Calculations on the (11-20) surface of GaAlNAs (R3m) (3.6 Å film) with GGA-PBEsol yield a mean distance to the nearest neighbour of 1.972 Å, a distance between the film's outermost nuclei of 2.852 Å and a shortest distance between two atoms of 1.819 Å.
Calculations on a sheet of 1T-PtSe2 (P-3m1) (3 layers) with PBE+D3(BJ) yield a mean distance to the nearest neighbour of 2.520 Å, a height between the outermost atoms of 12.41 Å and a mean spacing of the layers of 4.900 Å.
With GGA-PBEsol, we obtain for a thin film exposing the (001) face of calcium monosilicide (CaSi) (~8 Å thick, outermost Ca replaced by La) a mean distance to the nearest neighbour of 2.734 Å, a height between the outermost atoms of 6.142 Å and a distance from a replaced site to the nearest atom of the rest of the film of 3.071 Å.
Calculations on the bcc tantalum (111) surface (film thickness 3.8 Å) with GGA-PBE yield a mean distance to the nearest neighbour of 2.566 Å, a distance between the film's outermost nuclei of 2.421 Å and a shortest distance between two atoms of 2.421 Å.
Calculations on the Si5CGe4 (11-20) surface (R3m) (film thickness 3.8 Å) with GGA-PBEsol yield a mean distance to the nearest neighbour of 2.193 Å, a distance between the film's outermost nuclei of 2.749 Å and a shortest distance between two atoms of 1.830 Å.
Calculations on an isolated sheet of Sn5CdO6 (Pm) (1-layer) with PBE+D3(BJ) yield a mean distance to the nearest neighbour of 2.189 Å, a height between the outermost atoms of 2.389 Å, a lattice constant a of 4.199 Å and a lattice constant b of 10.80 Å.
With GGA-PBE, we obtain for the full-Heusler Co2FeGe (110) surface (film thickness 6.1 Å) a mean distance to the nearest neighbour of 2.429 Å, a distance between the film's outermost nuclei of 4.311 Å and a shortest distance between two atoms of 2.389 Å.
With PBE+D3(BJ), we obtain for an isolated sheet of In2SeS (Cm) (1-layer) a mean distance to the nearest neighbour of 2.583 Å, a height between the outermost atoms of 5.455 Å, a lattice constant a of 3.954 Å and a lattice constant b of 13.67 Å.
Calculations on the Mg2CaLi (110) surface (P4/mmm) (film thickness 10.2 Å) with GGA-PBE yield a mean distance to the nearest neighbour of 3.101 Å, a distance between the film's outermost nuclei of 8.134 Å and a shortest distance between two atoms of 2.973 Å.
Calculations on the VNbAs4 (010) surface (Cm) (film thickness 8.4 Å) with GGA-PBE yield a mean distance to the nearest neighbour of 2.529 Å, a distance between the film's outermost nuclei of 6.918 Å and a shortest distance between two atoms of 2.413 Å.
Calculations on the WNbGe2Si2 (100) surface (C2/m) (film thickness 16.3 Å) with r²SCAN yield a mean distance to the nearest neighbour of 2.612 Å, a distance between the film's outermost nuclei of 14.93 Å and a shortest distance between two atoms of 2.486 Å.
Calculations on the B27 titanium monosilicide (010) surface (film thickness 3.6 Å) with GGA-PBE yield a mean distance to the nearest neighbour of 2.489 Å, a distance between the film's outermost nuclei of 2.116 Å and a shortest distance between two atoms of 2.400 Å.
With GGA-PBEsol, we obtain for the (111) surface of purple plague (AuAl2) (film thickness 10.4 Å) a mean distance to the nearest neighbour of 2.578 Å, a distance between the film's outermost nuclei of 8.382 Å and a shortest distance between two atoms of 2.554 Å.
With PBE+D3(BJ), we obtain for an isolated sheet of t-barium tetrafluorostannate (1-layer) a mean distance to the nearest neighbour of 2.345 Å, a height between the outermost atoms of 8.342 Å and a lattice constant a of 4.391 Å.
Calculations on the ilmenite-type lithium tantalate (0001) surface (film thickness 14.5 Å) with GGA-PBE yield a mean distance to the nearest neighbour of 1.953 Å, a distance between the film's outermost nuclei of 12.68 Å and a shortest distance between two atoms of 1.914 Å.
Calculations on the zinc-blende boron phosphide (110) surface (F-43m) (film thickness 16.1 Å) with GGA-PBE yield a mean distance to the nearest neighbour of 1.948 Å, a distance between the film's outermost nuclei of 14.74 Å and a shortest distance between two atoms of 1.895 Å.
Calculations on the WGeSi (100) surface (I4mm) (film thickness 4.9 Å) with GGA-PBEsol yield a mean distance to the nearest neighbour of 2.514 Å, a distance between the film's outermost nuclei of 3.559 Å and a shortest distance between two atoms of 2.415 Å.
With r²SCAN, we obtain for the (100) surface of sodium zinc antimonide (NaZnSb) (P4/nmm) (film thickness 8.8 Å) a mean distance to the nearest neighbour of 2.820 Å, a distance between the film's outermost nuclei of 6.824 Å and a shortest distance between two atoms of 2.604 Å.
Calculations on the Zn2CdO3 (010) surface (Imm2) (film thickness 15.3 Å) with GGA-PBE yield a mean distance to the nearest neighbour of 2.001 Å, a distance between the film's outermost nuclei of 13.79 Å and a shortest distance between two atoms of 1.879 Å.
Calculations on the Zn2CdSSe2 (010) surface (Cm) (film thickness 6.1 Å) with GGA-PBE yield a mean distance to the nearest neighbour of 2.393 Å, a distance between the film's outermost nuclei of 4.583 Å and a shortest distance between two atoms of 2.283 Å.
Calculations on the Mo2W3 (010) surface (Fmmm) (film thickness 8.9 Å) with GGA-PBEsol yield a mean distance to the nearest neighbour of 2.664 Å, a distance between the film's outermost nuclei of 6.564 Å and a shortest distance between two atoms of 2.653 Å.
With GGA-PBEsol, we obtain for the B2 cobalt aluminide (110) surface (Pm-3m) (film thickness 8.0 Å) a mean distance to the nearest neighbour of 2.413 Å, a distance between the film's outermost nuclei of 6.187 Å and a shortest distance between two atoms of 2.382 Å.
With GGA-PBEsol, we obtain for the (010) surface of ZrTiSi4 (Amm2) (7.2 Å film) a mean distance to the nearest neighbour of 2.488 Å, a distance between the film's outermost nuclei of 5.932 Å and a shortest distance between two atoms of 2.374 Å.
Calculations on an isolated sheet of Bi3SbSe3Te3 (Pm) (1-layer) with PBE+D3(BJ) yield a mean distance to the nearest neighbour of 2.912 Å, a height between the outermost atoms of 7.676 Å, a lattice constant a of 4.201 Å and a lattice constant b of 7.245 Å.